Task: estimate the r2SCAN with HSE06 band edges result for the crystalline HfMoN2–a-ZrO2 interface, with 7 O/nm² at the interface (remark: a learned potential made the glass; doubtful).
Answer: p-type Schottky barrier height 2.988 eV

Q: What does r2SCAN with hybrid band edges give for a 4H-SiC channel with an a-Sc2Sn2O7 dielectric (remark: a learned potential made the glass)?
A: The valence band discontinuity (hole barrier) is 2.143 eV.

Task: estimate the r2SCAN+rVV10 with HSE06 band edges result for I4/mmm In(001) on I-43d Bi4Ge3O12(100) (remark: this method failed a lab check: a barrier's change between two metals on one substrate).
Answer: p-type Schottky barrier height 3.07 eV

Q: What does r2SCAN+rVV10 with HSE06 band edges give for FeNi3 (111) on a Ge4As2Te7 (0001) substrate (remark: this method failed a lab check: a barrier's change between two metals on one substrate)?
A: The p-type Schottky barrier height is 0.10 eV.

Q: What does r2SCAN with HSE06 band edges give for crystalline MoAlN2 on amorphous ZrO2 with 2 O/nm² between them (remark: a learned potential made the glass; doubtful)?
A: The p-type Schottky barrier height is 3.764 eV.

Q: What does r2SCAN with HSE06 band edges give for the largely disordered BeIr–a-ZrO2 interface, with 4.5 O/nm² at the interface (remark: a learned potential made the glass; doubtful)?
A: The p-type Schottky barrier height is 3.324 eV.

Task: estimate the r2SCAN with HSE06 band edges result for the crystalline Nb3TaC4–a-Al2O3 interface, with 7 O/nm² at the interface (remark: a learned potential made the glass; doubtful).
Answer: p-type Schottky barrier height 3.684 eV

Q: What does r2SCAN with HSE06 band edges give for the Hf3Fe–a-Al2O3 interface (remark: a learned potential made the glass; doubtful)?
A: The p-type Schottky barrier height is 4.724 eV.

Q: What does r2SCAN with HSE06 band edges give for the MnTc–a-ZrO2 interface (remark: a learned potential made the glass; doubtful)?
A: The p-type Schottky barrier height is 3.725 eV.

Q: What does r2SCAN with HSE06 band edges give for the largely disordered BeIr–a-Al2O3 interface, with 4.5 O/nm² at the interface (remark: a learned potential made the glass; doubtful)?
A: The p-type Schottky barrier height is 3.708 eV.

Task: estimate the r2SCAN with hybrid band edges result for a GaN channel with an a-Si0.8In0.2O1.9 dielectric (remark: a learned potential made the glass).
Answer: valence band discontinuity (hole barrier) 2.263 eV

Q: What does r2SCAN with HSE06 band edges give for the Pb3Ta–a-SiO2 interface (remark: a learned potential made the glass; doubtful)?
A: The p-type Schottky barrier height is 5.235 eV.

Task: estimate the r2SCAN with hybrid band edges result for a GaN channel with an a-Sr0.8Mg0.2O dielectric (remark: a learned potential made the glass).
Answer: valence band discontinuity (hole barrier) 0.226 eV

Task: estimate the r2SCAN with HSE06 band edges result for the crystalline Ir3W–a-ZrO2 interface, with 7 O/nm² at the interface (remark: a learned potential made the glass; doubtful).
Answer: p-type Schottky barrier height 2.327 eV

Task: estimate the r2SCAN+rVV10 with HSE06 band edges result for NdB6 (111) on a TlInSe2 (110) substrate (remark: this method failed a lab check: a barrier's change between two metals on one substrate; 4f levels left out).
Answer: p-type Schottky barrier height 0.74 eV

Task: estimate the r2SCAN with hybrid band edges result for a 4H-SiC channel with an a-Zr0.6Ti0.4O2 dielectric (remark: a learned potential made the glass).
Answer: valence band discontinuity (hole barrier) 2.018 eV